compound; symmetry; functional; calculated absorption edge offset above E_g [eV]; lowest photon energy with direct absorption coefficient α_dir ≥ 10 μm⁻¹ [eV]; α_dir(589 nm) [per μm]; theoretical maximum power conversion efficiency of a 0.5 μm thick solar cell from direct absorption [%]
Na₂Mg₂US₆ (sodium magnesium uranium sulfide); C2/m; r²SCAN shifted to the HSE06 gap; 0.36; 2.91; 0.00; 9.4
KTaSiS5; P-1; r²SCAN shifted to the HSE06 gap; 0.00; 1.83; 12; 30.2
C₁₆H₁₄O₂S; P1̄; r²SCAN+rVV10 shifted to the HSE06 gap; 0.29; 2.69; 0.00; 11.0
Cu2NiSn3S8; R-3m; r²SCAN shifted to the HSE06 gap; 0.23; 2.19; 8.1; 25.6